Calculated properties

crystal	case	method	remark	TS bond length of the Al–C bond that is cleaved [Å]	lower bound on the TS imaginary frequency [1/cm]
TiN(100) clean surface	reaction AlMe2(OiPr) → AlMe(OiPr)* + Me* (dissociative adsorption), A = 1.16 nm² per surface cell	r2SCAN+rVV10	its electronic state is in doubt	3.34	110